Computed values

At the rev-vdW-DF2 level, an ordered monolayer of the phosphonic acid C4H11O3P (R-PO(OH)2 → RPO3H* + ½ H2, R = butyl) on bare Mo(110) (4.77 molecules per nm², 1 per cell) (remark: not checked against measurements) shows an average reaction energy per adsorbate (uncoated surface and gas as reference, negative = favourable) of -3.10 eV, an area-normalized reaction energy with respect to the uncoated substrate and the vapor (negative values favorable) of -14.8 eV/nm² and a φ (uncoated substrate) of 4.83 eV.
According to r²SCAN+rVV10, one H2 molecule in amorphous phase of MgSiO<sub>3</sub> (at one cell's lowest site, centred 2.13 Å from the nearest atom of the undisturbed glass, closest contact H to Mg 2.09 Å, at rest) (remark: a learned potential made the glass) has a molecular Bader charge of -0.02 e, a separation of the bonded atoms in the molecule of 0.756 Å, a max. glass-atom displacement of 0.07 Å and an energy cost of deforming the glass of 0.03 eV.